| Crystal | Space group | System | Theory | Electron work function [eV] |
|---|---|---|---|---|
| C14 Ta2Ni3Si | - | (10-10)-oriented surface | r2SCAN | 4.45 |
| tetragonal Sb1 Sr2 | I4/mmm, No. 139 | (110)-oriented surface | r2SCAN+rVV10 | 2.00 |
| orthorhombic Cr2 Nb4 Si5 | Ibam, No. 72 | (001)-oriented surface, no spin | PBEsol | 4.19 |
| orthorhombic O2 Pb1 | Pnma, No. 62 | (100)-oriented surface | r2SCAN | 7.15 |
| cubic Ru2 Sc1 Ta1 | Fm-3m, No. 225 | (331)-oriented surface | PBEsol | 3.98 |
| FeCo3Al2 | P-3m1 | (10-13) surface | r2SCAN | 4.58 |
| tetragonal Mn1 Sn4 | I4/mmm, No. 139 | (001)-oriented surface | r2SCAN+rVV10 | 4.55 |
| monoclinic Ca4 In1 Rh1 | C2/c, No. 15 | (010)-oriented surface | r2SCAN | 3.00 |
| monoclinic Li2 N5 Ta3 | C2/m, No. 12 | (001)-oriented surface | r2SCAN | 3.12 |
| orthorhombic Ru2 Si1 | Pnma, No. 62 | (010)-oriented surface | LDA | 5.10 |
| orthorhombic B2 Mg1 Ni5 | Immm, No. 71 | (100)-oriented surface, no spin | r2SCAN | 4.44 |
| SrLa2Ga6 | P6/mmm | (11-26) surface | r2SCAN | 3.52 |
| L10 NiPt | - | (100)-oriented surface | r2SCAN+rVV10 | 4.89 |
| rhombohedral Mo1 W6 | R-3, No. 148 | (41-50)-oriented surface | r2SCAN | 4.34 |
| rhombohedral Co4 Fe2 Ga1 Si1 | R-3m, No. 166 | (11-20)-oriented surface | r2SCAN | 4.74 |
| tetragonal In1 Ni2 Ti2 | P4_2/mnm, No. 136 | (112)-oriented surface, no spin | r2SCAN | 4.09 |
| tetragonal Fe2 Pt1 | I4/mmm, No. 139 | (102)-oriented surface | r2SCAN | 4.51 |
| orthorhombic Ca1 Ge2 Pd1 | Cmcm, No. 63 | (131)-oriented surface | r2SCAN | 4.00 |
| Ta2Nb3Mo2 | R-3m | (10-14) surface | r2SCAN | 4.03 |
| Pd20Te7 | R-3 | (11-20) surface | r2SCAN | 4.63 |
| Ti5Os | C2/m | (011) surface | r2SCAN | 3.42 |
| rhombohedral B9 Mg1 N1 | R-3m, No. 166 | (10-11)-oriented surface | r2SCAN | 4.85 |
| Magnéli phase V5O9 | P-1, No. 2 | (10-2)-oriented surface | r2SCAN | 4.97 |
| orthorhombic Al6 Pd5 | Immm, No. 71 | (001)-oriented surface | r2SCAN | 4.73 |
| Sc5TeSe5 | C2/m | (010) surface | r2SCAN | 3.37 |
| orthorhombic Co1 Ti1 Zr1 | Pnma, No. 62 | (111)-oriented surface, no spin | r2SCAN | 3.19 |
| BaIn2Ge2 | P-3m1 | (0001) surface | PBEsol | 4.32 |
| tetragonal Hg1 Th2 | I4/mcm, No. 140 | (312)-oriented surface | r2SCAN+rVV10 | 3.52 |
| hexagonal Bi3 Cu1 Ti5 | P6_3/mcm, No. 193 | (21-30)-oriented surface | r2SCAN | 4.05 |
| tetragonal Ir2 Sm5 Tl1 | I4/mcm, No. 140 | (001)-oriented surface | r2SCAN | 3.57 |
| monoclinic C3 Ta2 Zr2 | C2/m, No. 12 | (101)-oriented surface | r2SCAN | 3.66 |
| CaLu2Co9 | R-3m | (11-26) surface | r2SCAN | 3.54 |